Formula & Case & Functional & Remark & Highest occupied energy level in the top half of the slab with respect to vacuum [eV] & LUMO level of the upper half of the slab relative to vacuum [eV] \\
\hline
alpha-Al$_2$O$_3$ (0001) bearing 15.3 bridging OH per nm², with 0.7 OH per nm² replaced by Br & surface unit cell of 1.37 nm² & r²SCAN+rVV10 & - & -6.27 & -0.89 \\
HBr-treated amorphous HfO$_2$ (bare before treatment, 2.5 HBr/nm² adsorbed) & surface unit cell of 1.20 nm² & r²SCAN+rVV10 & a rebuilt layer, which a real surface needn't reach; one patch of a glass that a learned potential made & -6.82 & -2.80 \\